Crystal  Space group  System  Method  Remark  Result  observed
TaWMo3N5  P3m1  neutral Ta-on-W antisite, 40-atom cell  DFT (r2SCAN)  -  mean outward shift of the defect site's first shell of neighbours 0.018 Å; largest shift of a host atom 0.075 Å  -
YSc2Al3N6  P2/m  -  DFT-PBEsol  -  formation energy -1.44 eV per atom  -
TaW2Mo3  P4/mmm  -  r2SCAN-L  -  density of states within about 0.4 eV of the Fermi level 0.492 states/eV per atom  -
CuInSn  P4/nmm  (100) surface, 9.0 Å film  N12  doubtful  density of states within about 0.2 eV of the Fermi level 0.346 states/eV per atom  -
distrontium stannate  P42/ncm  substitutional Pd impurity at the Sn site (Pd_Sn), 1 of 4 replaced  DFT (r2SCAN)  -  lattice constant a 5.717 Å; lattice constant c 12.52 Å; mean distance from the doped site to its 6 nearest neighbours 2.013 Å; change in volume per atom -1.818 %  -
AgCu6  R-3  neutral Cu-on-Ag antisite defect (Cu_Ag), supercell of 28 atoms, under copper-rich conditions  DFT (r2SCAN)  -  formation energy 0.13 eV  -
Ba2PdGa2  C2/m  -  TM  -  density of states within about 0.2 eV of the Fermi level 0.760 states/eV per atom  -
Nb6PtB7  P1  near configuration  DFT (r2SCAN)  -  density of states within about 0.4 eV of the Fermi level 0.315 states/eV per atom; interaction energy of the pair (negative for attraction) -0.319 eV  -
Ba5Ca  P4/mmm  neutral He in an interstitial position (He_i), 24 atoms/cell  DFT (r2SCAN)  -  largest shift of a host atom 0.121 Å  -
Mg4Hf2Ti2P3N5  P1  -  DFT (r2SCAN)  -  mean electron effective mass 0.40 electron masses  -
germanium monophosphide  R3m  2D sheet, number of layers: 3  r2SCAN+D3(BJ)  doubtful  ionization potential 5.10 eV  -
Ag2Cr2TiSe6  P-31m  -  MACE-MPA-0 (machine-learned potential)  -  shear modulus (Hill average) 9.73 GPa; Young's modulus (Hill average) 27.61 GPa; elastic constant C11 87.59 GPa; elastic constant C12 40.50 GPa; elastic constant C13 46.41 GPa; elastic constant C33 69.12 GPa  -
Ti2Al5  C2/m  (100)-oriented surface, 5.7-Å-thick slab  DFT (r2SCAN)  -  mean distance to the nearest neighbour 2.713 Å; distance between the film's outermost nuclei 4.396 Å; shortest distance between two atoms 2.700 Å  -
CaIn2Ir4Sn4  I-42m  (001) surface, 9.6 Å film  r2SCAN+SOC  -  work function 4.75 eV  -
YZr2N3  P-3m1  (10-10) surface, 14.2 Å film  hybrid DFT (HSE06)  -  work function 3.95 eV  -
La2PdZnAs2O2  P-4m2  neutral Pd-on-As antisite defect (Pd_As), 32 atoms/cell  DFT-PBEsol  -  density of states within about 0.4 eV of the Fermi level 0.376 states/eV per atom  -
Mg3RhCu2In3  -  (10-10) film, about 13 Å thick (on the ordered crystal's own axes), with Cd for the outermost In  hybrid DFT (HSE06)  -  work function 3.96 eV  -
wurtzite-derived zinc silicon nitride  -  substitutional Cu impurity at the Zn site (Cu_Zn), 1 of 8 replaced  SevenNet-0 (machine-learned potential)  -  substitution energy 1.62 eV  -
Sc5IrPt4  P4/mmm  -  DFT-PBEsol  -  formation energy -1.17 eV per atom  -
rock-salt ZnO  Fm-3m  (110) surface, 7.6 Å film  DFT (r2SCAN)  -  electron affinity 4.98 eV  ZnO (P63mc): electron affinity = 4.5 eV
Al4GaN3As2  P1  -  PET-OMat-S+D3(BJ) (machine-learned potential)  -  shear modulus (Hill average) 71.72 GPa; Young's modulus (Hill average) 180.1 GPa; highest zone-centre vibration of the computed cell 633.3 cm⁻¹; energy of mixing from Ga5N3As2 and Al5N3As2 in the C2 structure 17.68 meV/atom; Poisson's ratio (Hill average) 0.256; Vickers hardness (empirical estimate) 10.83 GPa  -
chalcopyrite-ordered GaAs0.5Sb0.5  -  (110)-oriented surface, 4.2-Å-thick slab  DFT-PBEsol  -  electron affinity 3.85 eV  -
potassium hexafluoroiridate(V)  R-3m  (11-20)-oriented surface, 7.6-Å-thick slab  HISS  -  net magnetic moment 0.25 μB per atom  -
Ta5Mo  Cmmm  -  DFT-PBEsol  -  bulk modulus 218 GPa  -
LiEuPSe4  Ama2  substitutional As impurity at the P site (As_P), 25% As substitution  hybrid DFT (HSE06)  -  density of states within about 0.4 eV of the Fermi level 0.004 states/eV per atom; net spin moment of the cell 28 μB; largest spin moment on one atom 6.961 μB  -
LaPdAuSn2  P21/m  (010) surface, 9.2 Å film  DFT (r2SCAN)  -  work function 4.14 eV  -
Ba2PdSe  R-3m  (11-20) surface, 4.6 Å film  hybrid DFT (HSE06)  -  ionization potential 3.41 eV  -
ZrCu2Ga  P63/mmc  -  hybrid DFT (HSE06)  doubtful: it includes the strain energy of another functional's geometry  formation energy -0.36 eV per atom  -
CoCrAs2  Pmn21  (100) surface, 6.9 Å film  DFT (r2SCAN)  -  surface energy 1.35 J/m²  -
Zn3CdSTe3  R3m  -  PBE0  -  calculated band gap 2.33 eV  -
CoPdNi2  P4/mmm  (110)-oriented surface, 3.6-Å-thick slab  PBEsol+DMFT  -  largest lasting moment of a d shell in the paramagnet 1.780 μB; largest instantaneous moment of a d shell 1.922 μB  -
Ca2PdCuP2  P-6m2  substitutional Ag impurity at the Pd site (Ag_Pd), 1 of 4 replaced  r2SCAN+rVV10  doubtful  density of states within about 0.4 eV of the Fermi level 0.185 states/eV per atom  -